Calculated properties

Formula & System & Functional & Remark & Shortest bond length Zn-O [Å] & Longest bond length Zn-O [Å] \\
\hline
hydroxylated wurtzite ZnO(0001), with 5.6 bridging OH per nm² & surface Zn atom (bonded to 4 O; 1.3 Å below the adsorbate-free surface's top heavy atom) beside intact adsorbed SiH4, coverage 0.92 per nm² & r²SCAN+rVV10 & the slab has an unscreened polarization field; at best metastable, as a reacted form is lower; a bond of the surface opens & 1.94 & 2.04 \\